First-principles data

We ran DFT-r2SCAN on C substituting for N (next to 1 In, 3 Sc and 2 Y) in Y2Sc3In3N8 [Cmm2] (1 in 16) and found that its cell parameter a is 6.647 Å, its b-axis length is 9.313 Å, its c lattice constant is 6.617 Å, its mean dopant-site bond length (CN = 6) is 2.356 Å and its change in cell volume per atom is 0.661 %.
When a (10-11)-oriented film of HfB2 (about 15 Å thick) is calculated with DFT-PBEsol, the calculated band gap is 0.00 eV.
When neutral hydrogen in an interstitial position (H_i) in SnV3Ta2 [P6_3/mmc, hexagonal] (36-atom cell) is calculated with DFT-r2SCAN, the largest displacement magnitude among host-lattice atoms is 0.127 Å.
When Mo4Ta5 [I4/mmm, tetragonal] is calculated with r2SCAN+SOC (remark: doubtful: it includes the strain energy of another functional's geometry), the ΔEf is -0.17 eV atom⁻¹.
When IrMn2N [P-6m2, hexagonal] is calculated with HSEsol, the calculated band gap is 0.00 eV.
When the (10-10) surface of CoNi2Ga6 [P-3m1] (6.9 Å film) is calculated with DFT-PBEsol, the calculated band gap is 0.00 eV.
We ran AM05 on the (100) surface of Pd3InSn2 [Cmcm] (12.2 Å film) and found that its electronic density of states near the Fermi level (within about 0.2 eV) is 0.497 states/eV per atom.
We ran N12 on the (11-20) face of GaZnAu6Ba2 [R-3m, rhombohedral] (10.3 Å film) and found that its WF is 3.68 eV.
We ran DFT-PBEsol on MoTi3C4 [R-3m, rhombohedral] and found that its mean atomic volume is 9.9 Å3/atom.
When the (100) surface of Y4AsTe3 [I4/mmm] (6.0 Å film) is calculated with N12 (remark: doubtful), the electronic density of states near the Fermi level (within about 0.2 eV) is 0.497 states/eV per atom.
We ran DFT-r2SCAN on F substituting for S in Pb3SSeTe [C2/m] (1 in 6) (remark: doubtful) and found that its ΔE_sub is -1.61 eV.
We ran DFT (LDA) on a tin substitutional on aluminum (Sn_Al) in Al3ZnMg3 [P6_3/m, hexagonal] (1 in 12) (remark: doubtful: it includes the strain energy of another functional's geometry) and found that its ΔE_sub is 0.21 eV.
We ran PBEsol+D3(BJ) on the (101) face of Sr2Sb2Te [I4/mmm, tetragonal] (16.6 Å film) (remark: doubtful: it includes the strain energy of another functional's geometry) and found that its surface formation energy is 0.75 J m-2.
When the (001) surface of BaLa2SnO6 [P21/c] (13.1 Å film) is calculated with DFT-HSE06, the calculated band gap is 3.69 eV.
We ran DFT-HSE06 on the (101) face of NiPt4V5 [P4/mmm, tetragonal] (7.9 Å film) and found that its electronic density of states near the Fermi level (within about 0.2 eV) is 0.670 states/eV per atom.
When YLu3As2SbBi [Pm] is calculated with DFT-r2SCAN, the ΔEf is -1.40 eV atom⁻¹.